Simulation summary

## monoclinic Dy2NiTcO6 in P21/c
Boltzmann equation in r2SCAN+U results
share of the lattice thermal conductivity that is tunnelling between modes in r2SCAN+U at 300 K: 8.05 %
mean width of the phonons, as a share of their frequency, in r2SCAN+U at 300 K: 2.3 %

## triclinic aluminum vanadate in P-1
Boltzmann equation in r2SCAN+U results
share of the lattice thermal conductivity that is tunnelling between modes in r2SCAN+U at 300 K: 8.16 %
ratio of the best direction's lattice thermal conductivity to the worst's at 300 K by the Boltzmann equation in r2SCAN+U: 1.36
lattice thermal conductivity in its worst direction at 300 K by the Boltzmann equation in r2SCAN+U: 6.67 W/(m K)
mean width of the phonons, as a share of their frequency, in r2SCAN+U at 300 K: 1.3 %
mean lattice thermal conductivity at 300 K by the Boltzmann equation in r2SCAN+U: 7.97 W/(m K)

## orthorhombic YMoO3 in Pnma
Boltzmann equation in r2SCAN+U results
share of the lattice thermal conductivity that is tunnelling between modes in r2SCAN+U at 300 K: 29.49 %
mean width of the phonons, as a share of their frequency, in r2SCAN+U at 300 K: 6.5 %